Formula, System, Functional, Remark, Result
SiMe3Cl adsorbed on amorphous SiO2 with 4.1 Si-CH3 per nm², molecularly adsorbed at 0.69 per nm², CCSD(T)-corrected RPA+rSE//r2SCAN+rVV10, "not checked against measurements; one small patch, and a learned potential made the glass", adsorption energy (negative if bound) -0.41 eV
cyclic adsorbate cyclo[CH₂CH₂CH₂CH₂CH₂CH₂] on a Mo(111) slab, -, r2SCAN+rVV10//rev-vdW-DF2, the same calculation in rev-vdW-DF2 missed its lab check, adsorption energy (negative if bound) -0.75 eV; formation energy (against CH4(g) and H2(g)) 3.59 eV
CH₃CH(CH₃)OH on CO/Rh(111) at a precoverage of 9.9 CO/nm², 1.01 nm² surface supercell, rev-vdW-DF2, this method missed its lab check on clean surfaces, adsorption energy (negative if bound) -0.73 eV; change in adsorption energy from the clean surface (positive if weaker) 0.10 eV
"C2H6 adsorbed on bare Si(100), with buckled dimers (p(2×2))", "coverage 0.85 per nm², intact", r2SCAN+rVV10, this method missed its lab check, adsorption energy (negative if bound) -0.27 eV
atomic F on Si-precovered Ru(0001) (15.7 Si/nm²), 1.02 nm² surface supercell, RPBE//rev-vdW-DF2, the same calculation in rev-vdW-DF2 missed its lab check on clean surfaces; the layer is metastable, adsorption energy (negative if bound) -4.43 eV; change in adsorption energy from the clean surface (positive if weaker) -0.69 eV
SiH₄ on amorphous Al₂O₃ with fluorine at 7.2 per nm², molecularly adsorbed at 0.90 per nm², RPA+rSE@PBEsol//r2SCAN+rVV10, "not checked against measurements; one small patch, and a learned potential made the glass; the surface is metastable, as it has a lower form", adsorption energy (negative if bound) -0.43 eV
CH₂CO on CO/Ir(111) at a precoverage of 7.8 CO/nm², 1.03 nm² surface supercell, r2SCAN+rVV10//rev-vdW-DF2, "the same calculation in rev-vdW-DF2 missed its lab check on clean surfaces; the layer rearranges into a higher form than its reference, and a lower one may exist", adsorption energy (negative if bound) -1.40 eV; change in adsorption energy from the clean surface (positive if weaker) 0.78 eV
"H2O adsorbed on Cu(100), with half a layer of Cl in fourfold hollows (c(2×2))", molecularly adsorbed at 0.99 per nm², rev-vdW-DF2, not checked against measurements, adsorption energy (negative if bound) -0.14 eV